DFT results

Sr$_2$MnReO$_6$ (Fm-3m) | BEEF-vdW (remark: doubtful) | N(E) within ~0.2 eV of E$_F$: 0.477 states/eV per atom | spin polarization P close to the Fermi level: -24.97 % | maximum atom-resolved spin moment: 3.807 μB
RuNiCo6 (Pmm2) | PBEsol+DMFT | largest long-lived d-shell local moment in the paramagnetic state: 0.754 μB | max. instantaneous d moment: 1.615 μB | ratio of the quasiparticle effective mass to the band mass: 1.964
orthorhombic barium metasilicate, (100) biaxial strain, ε = -2.4% | r²SCAN | maximum distance from Si to its first-shell neighbors: 1.671 Å | perpendicular strain ε$_⊥$ along the (100) normal: 1.521 %
Ti8CoPd3 (P4/mmm), +3% biaxial strain in the (110) plane | GGA-PBEsol | cell volume per atom: 15.6 Å³ per atom